r²SCAN+rVV10//rev-vdW-DF2 run on the reaction Hf(N(CH3)2)(NH2)(Cp)* → Hf(HN(CH3)2)Cp(NH)* on Hf/N-terminated HfN(100) (remark: this method puts whole depositions too far uphill) finished: ΔE of reaction with adsorbates at infinite separation = 1.50 eV